Computed values

| compound | symmetry | system | functional | calculated min. direct gap [eV] |
|---|---|---|---|---|
| Al₂GaP₃(0 1 0) surface | Cc | film thickness 11.7 Å | PBE | 1.646 |
| AlYN₂(11-20) surface | P3m1 | film thickness 6.9 Å | PBE0@PBE | 3.584 |